Relaxed structures from a DFT study of SiH2I adsorbed on Si-terminated NbSi2(10-12) precovered with 5.2 I per nm²

They can include metastable forms and reference structures, such as a clean host or a free molecule. Learned potentials proposed many of the starting structures, and made any amorphous part.

A slab (H2I9Nb27Si61), relaxed in rev-vdW-DF2 with the first 45 atoms held:
99
Lattice="14.3393 0 0 -4.658 10.7008 0 0 0 25" pbc="T T F"
Si 10.837 1.617 6
Si 6.56 2.243 6.037
Si -0.275 5.184 6
Si 9.787 5.81 6.037
Si 2.952 8.751 6
Si -1.325 9.377 6.037
Si 13.782 0.504 6.487
Si 2.67 4.071 6.487
Si 5.897 7.638 6.487
Nb 8.364 0.541 6.881
Si 4.105 1.081 6.863
Nb 11.592 4.108 6.881
Si 7.332 4.648 6.863
Nb 0.479 7.674 6.881
Si 10.559 8.215 6.863
Nb 0.284 2.986 7.313
Nb 3.511 6.553 7.313
Nb 6.738 10.12 7.313
Nb 1.702 0.082 7.744
Nb 4.929 3.648 7.744
Nb 8.156 7.215 7.744
Si 9.119 3.031 7.763
Si -1.993 6.598 7.763
Si 1.234 10.165 7.763
Si 12.238 1.901 8.138
Si 1.126 5.468 8.138
Si 4.353 9.035 8.138
Si 6.803 2.023 8.588
Si 2.526 2.649 8.626
Si 10.03 5.59 8.588
Si 5.753 6.216 8.626
Si -1.082 9.157 8.588
Si 8.981 9.783 8.626
Si 9.748 0.911 9.076
Si -1.364 4.478 9.076
Si 1.863 8.045 9.076
Nb 4.331 0.947 9.47
Si 0.071 1.487 9.451
Nb 7.558 4.514 9.47
Si 3.298 5.054 9.451
Nb 10.785 8.081 9.47
Si 6.525 8.621 9.451
Nb 10.589 3.393 9.901
Nb -0.523 6.96 9.901
Nb 2.704 10.526 9.901
Nb 12.011 0.501 10.285
Si 5.092 3.433 10.327
Nb 0.896 4.07 10.291
Si 8.319 6.997 10.325
Nb 4.126 7.635 10.282
Si -2.792 10.566 10.328
Si 8.225 2.295 10.707
Si 11.453 5.865 10.699
Si 0.336 9.431 10.706
Si 1.725 6.635 11.147
Si 4.954 10.207 11.148
Si 2.683 2.411 11.243
Si 12.839 3.067 11.17
Si 5.914 5.976 11.238
Si 9.142 9.543 11.243
Si 5.733 1.309 11.751
Si 8.954 4.875 11.753
Si -2.151 8.442 11.753
Nb 0.277 1.377 11.994
Nb 3.5 4.954 11.997
Nb 6.727 8.517 11.991
Si 10.487 1.854 12.193
Si -0.646 5.431 12.16
Si 2.588 8.99 12.176
Nb 3.351 0.205 12.442
Nb 6.576 3.772 12.44
Nb 9.807 7.336 12.434
Nb 8.005 0.812 12.841
Nb 11.228 4.391 12.833
Nb 0.123 7.947 12.842
Si 12.271 0.33 12.905
Si 1.152 3.944 12.921
Si 4.39 7.495 12.898
Si 4.214 2.757 13.109
Si 7.445 6.323 13.107
Si -3.669 9.881 13.115
Si 8.915 3.112 13.517
Si -2.194 6.676 13.523
Si 1.028 10.249 13.52
Si -1.061 2.947 13.726
Si 2.154 6.502 13.741
Si 5.319 9.986 13.733
I 3.172 1.533 15.131
I 6.405 5.082 15.112
I 9.634 8.597 15.118
I 6.937 0.46 15.563
I 10.17 4.014 15.57
I -0.927 7.572 15.561
Si 13.402 1.963 15.866
H 0.219 1.033 16.029
H 12.141 1.205 16.128
I 2.627 5.919 16.169
I 5.714 9.265 16.152
I -0.699 3.655 17.669

A slab (H2I9Nb27Si61), relaxed in rev-vdW-DF2 with the first 45 atoms held:
99
Lattice="14.3393 0 0 -4.658 10.7008 0 0 0 25" pbc="T T F"
Si 10.837 1.617 6
Si 6.56 2.243 6.037
Si -0.275 5.184 6
Si 9.787 5.81 6.037
Si 2.952 8.751 6
Si -1.325 9.377 6.037
Si 13.782 0.504 6.487
Si 2.67 4.071 6.487
Si 5.897 7.638 6.487
Nb 8.364 0.541 6.881
Si 4.105 1.081 6.863
Nb 11.592 4.108 6.881
Si 7.332 4.648 6.863
Nb 0.479 7.674 6.881
Si 10.559 8.215 6.863
Nb 0.284 2.986 7.313
Nb 3.511 6.553 7.313
Nb 6.738 10.12 7.313
Nb 1.702 0.082 7.744
Nb 4.929 3.648 7.744
Nb 8.156 7.215 7.744
Si 9.119 3.031 7.763
Si -1.993 6.598 7.763
Si 1.234 10.165 7.763
Si 12.238 1.901 8.138
Si 1.126 5.468 8.138
Si 4.353 9.035 8.138
Si 6.803 2.023 8.588
Si 2.526 2.649 8.626
Si 10.03 5.59 8.588
Si 5.753 6.216 8.626
Si -1.082 9.157 8.588
Si 8.981 9.783 8.626
Si 9.748 0.911 9.076
Si -1.364 4.478 9.076
Si 1.863 8.045 9.076
Nb 4.331 0.947 9.47
Si 0.071 1.487 9.451
Nb 7.558 4.514 9.47
Si 3.298 5.054 9.451
Nb 10.785 8.081 9.47
Si 6.525 8.621 9.451
Nb 10.589 3.393 9.901
Nb -0.523 6.96 9.901
Nb 2.704 10.526 9.901
Nb 12.008 0.501 10.28
Si 5.091 3.431 10.319
Nb 0.902 4.057 10.288
Si 8.318 6.999 10.327
Nb 4.124 7.631 10.284
Si -2.786 10.575 10.332
Si 8.216 2.298 10.699
Si 11.449 5.865 10.704
Si 0.332 9.431 10.719
Si 12.836 3.068 11.146
Si 4.952 10.198 11.143
Si 5.914 5.982 11.24
Si 1.726 6.626 11.152
Si 9.137 9.544 11.231
Si 2.721 2.427 11.3
Si 8.957 4.883 11.746
Si 5.705 1.331 11.758
Si -2.153 8.441 11.757
Nb 0.273 1.386 11.993
Nb 3.51 4.946 12.002
Nb 6.728 8.521 11.996
Si 10.471 1.849 12.18
Si -0.645 5.421 12.173
Si 2.582 8.988 12.183
Nb 6.568 3.776 12.425
Nb 9.8 7.339 12.442
Nb 3.332 0.186 12.478
Nb 7.997 0.817 12.82
Nb 11.225 4.381 12.834
Nb 0.124 7.935 12.845
Si 12.264 0.336 12.899
Si 1.147 3.916 12.907
Si 4.376 7.481 12.906
Si 7.436 6.317 13.114
Si -3.688 9.886 13.101
Si 4.234 2.763 13.239
Si 8.903 3.118 13.503
Si -2.202 6.678 13.521
Si 1.007 10.254 13.516
Si -1.18 2.823 13.73
Si 2.086 6.406 13.736
Si 5.306 9.999 13.724
H 2.89 0.196 14.452
Si 3.067 1.716 14.934
H 1.674 2.227 15.044
I 6.36 5.081 15.107
I 9.61 8.662 15.116
I 6.921 0.542 15.507
I 10.123 4.058 15.547
I -0.957 7.578 15.566
I 2.509 5.683 16.147
I -0.846 2.163 16.175
I 5.72 9.351 16.152
I 3.673 1.353 17.31

A slab (H2I9Nb27Si61), relaxed in rev-vdW-DF2 with the first 45 atoms held:
99
Lattice="14.3393 0 0 -4.658 10.7008 0 0 0 25" pbc="T T F"
Si 10.837 1.617 6
Si 6.56 2.243 6.037
Si -0.275 5.184 6
Si 9.787 5.81 6.037
Si 2.952 8.751 6
Si -1.325 9.377 6.037
Si 13.782 0.504 6.487
Si 2.67 4.071 6.487
Si 5.897 7.638 6.487
Nb 8.364 0.541 6.881
Si 4.105 1.081 6.863
Nb 11.592 4.108 6.881
Si 7.332 4.648 6.863
Nb 0.479 7.674 6.881
Si 10.559 8.215 6.863
Nb 0.284 2.986 7.313
Nb 3.511 6.553 7.313
Nb 6.738 10.12 7.313
Nb 1.702 0.082 7.744
Nb 4.929 3.648 7.744
Nb 8.156 7.215 7.744
Si 9.119 3.031 7.763
Si -1.993 6.598 7.763
Si 1.234 10.165 7.763
Si 12.238 1.901 8.138
Si 1.126 5.468 8.138
Si 4.353 9.035 8.138
Si 6.803 2.023 8.588
Si 2.526 2.649 8.626
Si 10.03 5.59 8.588
Si 5.753 6.216 8.626
Si -1.082 9.157 8.588
Si 8.981 9.783 8.626
Si 9.748 0.911 9.076
Si -1.364 4.478 9.076
Si 1.863 8.045 9.076
Nb 4.331 0.947 9.47
Si 0.071 1.487 9.451
Nb 7.558 4.514 9.47
Si 3.298 5.054 9.451
Nb 10.785 8.081 9.47
Si 6.525 8.621 9.451
Nb 10.589 3.393 9.901
Nb -0.523 6.96 9.901
Nb 2.704 10.526 9.901
Nb 12.012 0.502 10.284
Si 5.098 3.429 10.332
Nb 0.9 4.073 10.286
Si 8.322 7.002 10.324
Nb 4.127 7.64 10.285
Si -2.791 10.568 10.321
Si 8.222 2.289 10.713
Si 11.451 5.863 10.705
Si 0.341 9.425 10.697
Si 1.727 6.643 11.148
Si 2.689 2.417 11.238
Si 12.837 3.071 11.151
Si 5.913 5.984 11.245
Si 9.142 9.549 11.239
Si 4.947 10.203 11.153
Si 8.96 4.887 11.75
Si -2.154 8.444 11.746
Si 5.743 1.289 11.782
Nb 0.279 1.391 11.995
Nb 3.502 4.96 11.996
Nb 6.732 8.522 11.986
Si 10.482 1.866 12.18
Si -0.637 5.429 12.18
Si 2.542 9.02 12.209
Nb 3.351 0.209 12.422
Nb 6.575 3.778 12.448
Nb 9.807 7.343 12.436
Nb 11.235 4.385 12.843
Nb 0.116 7.96 12.827
Si 12.285 0.383 12.904
Nb 8.037 0.828 12.878
Si 1.167 3.938 12.908
Si 4.372 7.518 12.901
Si 4.219 2.756 13.105
Si 7.446 6.334 13.11
Si -3.665 9.891 13.102
Si 8.92 3.133 13.518
Si -2.19 6.683 13.523
Si 0.977 10.276 13.629
Si -1.068 2.942 13.742
Si 2.129 6.484 13.731
Si 5.399 10.037 13.726
H 8.201 0.933 14.835
I 3.151 1.499 15.09
I 6.395 5.128 15.107
I 9.63 8.657 15.108
Si 6.946 0.14 15.429
I 10.165 4.007 15.566
I -0.948 7.606 15.566
H 2.892 9.62 16.03
I -0.641 2.304 16.17
I 2.566 5.843 16.16
I 5.883 9.482 16.167
I 6.475 1.676 17.306

A slab (H2I9Nb27Si61), relaxed in rev-vdW-DF2 with the first 45 atoms held:
99
Lattice="14.3393 0 0 -4.658 10.7008 0 0 0 25" pbc="T T F"
Si 10.837 1.617 6
Si 6.56 2.243 6.037
Si -0.275 5.184 6
Si 9.787 5.81 6.037
Si 2.952 8.751 6
Si -1.325 9.377 6.037
Si 13.782 0.504 6.487
Si 2.67 4.071 6.487
Si 5.897 7.638 6.487
Nb 8.364 0.541 6.881
Si 4.105 1.081 6.863
Nb 11.592 4.108 6.881
Si 7.332 4.648 6.863
Nb 0.479 7.674 6.881
Si 10.559 8.215 6.863
Nb 0.284 2.986 7.313
Nb 3.511 6.553 7.313
Nb 6.738 10.12 7.313
Nb 1.702 0.082 7.744
Nb 4.929 3.648 7.744
Nb 8.156 7.215 7.744
Si 9.119 3.031 7.763
Si -1.993 6.598 7.763
Si 1.234 10.165 7.763
Si 12.238 1.901 8.138
Si 1.126 5.468 8.138
Si 4.353 9.035 8.138
Si 6.803 2.023 8.588
Si 2.526 2.649 8.626
Si 10.03 5.59 8.588
Si 5.753 6.216 8.626
Si -1.082 9.157 8.588
Si 8.981 9.783 8.626
Si 9.748 0.911 9.076
Si -1.364 4.478 9.076
Si 1.863 8.045 9.076
Nb 4.331 0.947 9.47
Si 0.071 1.487 9.451
Nb 7.558 4.514 9.47
Si 3.298 5.054 9.451
Nb 10.785 8.081 9.47
Si 6.525 8.621 9.451
Nb 10.589 3.393 9.901
Nb -0.523 6.96 9.901
Nb 2.704 10.526 9.901
Nb 12.01 0.503 10.284
Si 5.093 3.433 10.323
Nb 0.9 4.068 10.281
Si 8.322 6.998 10.327
Nb 4.13 7.642 10.298
Si -2.795 10.567 10.329
Si 8.228 2.297 10.699
Si 11.451 5.862 10.704
Si 0.335 9.428 10.704
Si 12.835 3.062 11.147
Si 1.727 6.636 11.148
Si 2.686 2.411 11.24
Si 5.917 5.98 11.247
Si 9.14 9.544 11.241
Si 4.96 10.215 11.163
Si 5.724 1.31 11.75
Si 8.961 4.873 11.751
Si -2.152 8.443 11.753
Nb 0.274 1.385 11.999
Nb 3.504 4.953 11.996
Nb 6.732 8.52 11.996
Si 10.48 1.839 12.192
Si -0.637 5.418 12.176
Si 2.58 8.989 12.169
Nb 3.346 0.204 12.442
Nb 6.58 3.768 12.432
Nb 9.81 7.334 12.434
Nb 7.992 0.815 12.828
Nb 11.235 4.375 12.839
Nb 0.12 7.942 12.838
Si 12.278 0.338 12.907
Si 1.174 3.932 12.898
Si 4.379 7.515 12.933
Si 4.219 2.757 13.108
Si 7.449 6.319 13.112
Si -3.678 9.884 13.117
Si 8.918 3.102 13.513
Si -2.198 6.675 13.516
Si 1.025 10.242 13.51
Si -1.05 2.968 13.739
Si 2.121 6.458 13.739
Si 5.34 9.999 13.737
I 3.189 1.513 15.117
I 6.409 5.037 15.097
I 9.623 8.606 15.128
I 6.945 0.395 15.573
I 10.183 3.991 15.561
I -0.944 7.58 15.56
Si 5.974 10.2 16.019
H 7.401 10.64 16.046
I -0.54 2.518 16.196
I 2.535 5.782 16.156
H 9.812 0.549 16.699
I 5.849 8.204 17.485

A slab (H2I9Nb27Si61), relaxed in rev-vdW-DF2 with the first 45 atoms held:
99
Lattice="14.3393 0 0 -4.658 10.7008 0 0 0 25" pbc="T T F"
Si 10.837 1.617 6
Si 6.56 2.243 6.037
Si -0.275 5.184 6
Si 9.787 5.81 6.037
Si 2.952 8.751 6
Si -1.325 9.377 6.037
Si 13.782 0.504 6.487
Si 2.67 4.071 6.487
Si 5.897 7.638 6.487
Nb 8.364 0.541 6.881
Si 4.105 1.081 6.863
Nb 11.592 4.108 6.881
Si 7.332 4.648 6.863
Nb 0.479 7.674 6.881
Si 10.559 8.215 6.863
Nb 0.284 2.986 7.313
Nb 3.511 6.553 7.313
Nb 6.738 10.12 7.313
Nb 1.702 0.082 7.744
Nb 4.929 3.648 7.744
Nb 8.156 7.215 7.744
Si 9.119 3.031 7.763
Si -1.993 6.598 7.763
Si 1.234 10.165 7.763
Si 12.238 1.901 8.138
Si 1.126 5.468 8.138
Si 4.353 9.035 8.138
Si 6.803 2.023 8.588
Si 2.526 2.649 8.626
Si 10.03 5.59 8.588
Si 5.753 6.216 8.626
Si -1.082 9.157 8.588
Si 8.981 9.783 8.626
Si 9.748 0.911 9.076
Si -1.364 4.478 9.076
Si 1.863 8.045 9.076
Nb 4.331 0.947 9.47
Si 0.071 1.487 9.451
Nb 7.558 4.514 9.47
Si 3.298 5.054 9.451
Nb 10.785 8.081 9.47
Si 6.525 8.621 9.451
Nb 10.589 3.393 9.901
Nb -0.523 6.96 9.901
Nb 2.704 10.526 9.901
Si 5.083 3.448 10.3
Si 8.309 7.01 10.317
Nb 4.123 7.634 10.31
Si -2.813 10.562 10.332
Nb 12.014 0.518 10.375
Nb 0.891 4.093 10.367
Si 8.206 2.273 10.703
Si 11.402 5.855 10.698
Si 0.334 9.416 10.702
Si 1.754 6.659 11.127
Si 2.601 2.37 11.203
Si 12.876 3.11 11.214
Si 6.012 6.008 11.157
Si 9.211 9.546 11.154
Si 4.981 10.231 11.191
Si 8.941 4.907 11.6
Si 5.783 1.252 11.706
Si -2.129 8.454 11.692
Nb 0.262 1.342 12.024
Nb 6.753 8.5 12.025
Si 10.298 1.895 12.133
Nb 3.634 5.027 12.085
Si -0.798 5.426 12.066
Si 2.609 9.02 12.08
Nb 6.556 3.782 12.346
Nb 3.384 0.145 12.379
Nb 9.82 7.325 12.425
Nb 8.008 0.861 12.918
Si 4.233 2.626 12.916
Nb 11.097 4.443 12.946
Si 4.396 7.583 12.918
Nb 0.156 7.933 12.867
Si 1.287 4.83 13.035
Si 7.928 10.508 13.114
Si 7.426 6.259 13.237
Si -3.724 9.841 13.293
Si 12.327 2.07 13.367
Si -2.235 6.766 13.48
Si 1.08 10.284 13.544
Si 8.765 3.354 13.608
Si 5.149 9.839 13.781
Si 2.311 6.906 13.93
H 9.726 7.426 14.321
I 0.902 2.753 14.549
Si 9.339 5.768 14.522
I 5.267 4.888 14.66
I 4.027 0.996 15.213
I -1.063 7.674 15.527
I 11.848 3.531 15.627
I 8.194 1.875 15.725
I 9.941 9.967 15.823
H 9.486 5.897 16.008
I 5.731 9.264 16.19
I 2.53 6.549 16.437

A slab (I8Nb27Si60), relaxed in rev-vdW-DF2 with the first 45 atoms held:
95
Lattice="14.3393 0 0 -4.658 10.7008 0 0 0 25" pbc="T T F"
Si 10.837 1.617 6
Si 6.56 2.243 6.037
Si -0.275 5.184 6
Si 9.787 5.81 6.037
Si 2.952 8.751 6
Si -1.325 9.377 6.037
Si 13.782 0.504 6.487
Si 2.67 4.071 6.487
Si 5.897 7.638 6.487
Nb 8.364 0.541 6.881
Si 4.105 1.081 6.863
Nb 11.592 4.108 6.881
Si 7.332 4.648 6.863
Nb 0.479 7.674 6.881
Si 10.559 8.215 6.863
Nb 0.284 2.986 7.313
Nb 3.511 6.553 7.313
Nb 6.738 10.12 7.313
Nb 1.702 0.082 7.744
Nb 4.929 3.648 7.744
Nb 8.156 7.215 7.744
Si 9.119 3.031 7.763
Si -1.993 6.598 7.763
Si 1.234 10.165 7.763
Si 12.238 1.901 8.138
Si 1.126 5.468 8.138
Si 4.353 9.035 8.138
Si 6.803 2.023 8.588
Si 2.526 2.649 8.626
Si 10.03 5.59 8.588
Si 5.753 6.216 8.626
Si -1.082 9.157 8.588
Si 8.981 9.783 8.626
Si 9.748 0.911 9.076
Si -1.364 4.478 9.076
Si 1.863 8.045 9.076
Nb 4.331 0.947 9.47
Si 0.071 1.487 9.451
Nb 7.558 4.514 9.47
Si 3.298 5.054 9.451
Nb 10.785 8.081 9.47
Si 6.525 8.621 9.451
Nb 10.589 3.393 9.901
Nb -0.523 6.96 9.901
Nb 2.704 10.526 9.901
Nb 12.008 0.494 10.281
Si 5.093 3.433 10.326
Nb 0.903 4.072 10.285
Si 8.323 7.001 10.323
Nb 4.127 7.636 10.288
Si -2.788 10.566 10.322
Si 8.221 2.297 10.706
Si 11.453 5.859 10.707
Si 0.339 9.432 10.703
Si 12.831 3.051 11.124
Si 1.727 6.637 11.148
Si 4.952 10.202 11.147
Si 2.685 2.409 11.237
Si 5.915 5.977 11.24
Si 9.141 9.545 11.239
Si 5.734 1.31 11.749
Si 8.953 4.878 11.743
Si -2.145 8.443 11.743
Nb 0.278 1.38 11.999
Nb 3.502 4.954 11.992
Nb 6.73 8.521 11.993
Si 10.482 1.862 12.18
Si -0.621 5.428 12.187
Si 2.587 8.991 12.175
Nb 3.352 0.205 12.435
Nb 6.574 3.773 12.442
Nb 9.805 7.342 12.438
Nb 8.003 0.811 12.841
Nb 0.123 7.951 12.839
Si 12.248 0.318 12.911
Si 1.185 3.935 12.907
Nb 11.212 4.397 12.866
Si 4.386 7.495 12.909
Si 4.208 2.751 13.111
Si 7.444 6.327 13.111
Si -3.655 9.881 13.101
Si -1.174 2.88 13.528
Si 8.905 3.105 13.516
Si -2.197 6.697 13.514
Si 1.024 10.253 13.514
Si 2.14 6.481 13.735
Si 5.31 9.986 13.735
I 3.129 1.505 15.126
I 6.378 5.094 15.11
I 9.624 8.654 15.118
I 6.924 0.463 15.56
I 10.127 4.037 15.588
I -0.943 7.607 15.561
I 2.557 5.834 16.17
I 5.769 9.377 16.174
